Within PET-OMat-S (machine-learned potential), beta-Fe2PO5 (I41/amd) (+0.5% uniaxial strain along [110]) is found to have a strain energy per atom of 0.165 meV/atom and a σ_uniaxial (tensile > 0) of 0.892 GPa. magnesium zinc cadmium oxide (Mg3Zn2CdO6) (Pm) (-0.8% uniaxial strain along [010]) was studied in r²SCAN, where its strain energy per atom equals 0.351 meV/atom and its σ_uniaxial (tensile > 0) equals -0.871 GPa. GeSiO4 (P21/c) (+0.5% uniaxial strain along [010]) was studied in rigid-ion Morse (force field), where its strain energy per atom equals 0.222 meV/atom and its σ_uniaxial (tensile > 0) equals 1.599 GPa. Within rigid-ion Morse (force field), TiSc2SiO7 (Cm) (-0.5% uniaxial strain along [100]) is found to have a strain energy per atom of 0.101 meV/atom and a σ_uniaxial (tensile > 0) of -0.522 GPa. ZnTe (zinc telluride) (P6422) (+2.25% biaxial strain in the (0001) plane, other dimensions held) was studied in bond-order (force field) (remark: doubtful: it relaxed to a cell whose proportions differ from the given one's by over 8%), where its strain energy per atom equals 9.707 meV/atom and its ⟨σ∥⟩ (tension positive) equals 2.647 GPa. Within GGA-PBE, platinum cobalt silicide (PtCoSi2) (Pmc21) (+2.4% uniaxial strain along [100], other dimensions held) (remark: doubtful) is found to have a strain energy per atom of 5.438 meV/atom. TiO2 (titanium dioxide) (P6422) (-3% biaxial strain in the (0001) plane, other dimensions held) was studied in GGA-PBEsol, where its strain energy per atom equals 18.30 meV/atom and its ⟨σ∥⟩ (tension positive) equals -4.936 GPa. Within GFN1-xTB (tight binding), ScB7N8 (Cm) (+3% uniaxial strain along [010]) is found to have a strain energy per atom of 16.53 meV/atom and a σ_uniaxial (tensile > 0) of 19.11 GPa. Within CHGNet 0.3.0 (machine-learned potential), Cs2RuCl6 (cesium hexachlororuthenate(IV)) (Fm-3m) (+1.5% uniaxial strain along [001], other dimensions held) is found to have a strain energy per atom of 0.220 meV/atom and a σ_uniaxial (tensile > 0) of 0.111 GPa. hafnium zirconium nitride (HfZrN2) (P4/mmm) (+2.4% biaxial strain in the (001) plane, other dimensions held) was studied in MACE-MPA-0 (machine-learned potential), where its strain energy per atom equals 24.74 meV/atom and its ⟨σ∥⟩ (tension positive) equals 12.85 GPa. Within PET-OMat-S (machine-learned potential), intermetallic Pt5Rh3 (I4/mmm) (+1% biaxial strain in the (001) plane) is found to have a strain energy per atom of 2.295 meV/atom and a ⟨σ∥⟩ (tension positive) of 2.362 GPa. SnGe (R-3m) (+3% biaxial strain in the (0001) plane, other dimensions held) was studied in GFN1-xTB (tight binding), where its strain energy per atom equals 22.99 meV/atom and its ⟨σ∥⟩ (tension positive) equals 4.042 GPa. WO3 (Pm-3m) (-1.5% biaxial strain in the (001) plane) was studied in GGA-PBEsol, where its strain energy per atom equals 13.96 meV/atom and its ⟨σ∥⟩ (tension positive) equals -11.35 GPa. Within GGA-PBE, nickel aluminum carbide (Ni9Al3C) (P4/mmm) (-2.4% biaxial strain in the (001) plane) is found to have a strain energy per atom of 10.28 meV/atom and a ⟨σ∥⟩ (tension positive) of -6.302 GPa. Within GGA-PBEsol, β-Ga2O3 (C2/m) (+2% biaxial strain in the (100) plane) is found to have a strain energy per atom of 5.818 meV/atom and a ⟨σ∥⟩ (tension positive) of 4.492 GPa. Within r²SCAN, 2H-copper gallium oxide (+1% biaxial strain in the (0001) plane) is found to have a strain energy per atom of 2.046 meV/atom and a ⟨σ∥⟩ (tension positive) of 2.965 GPa.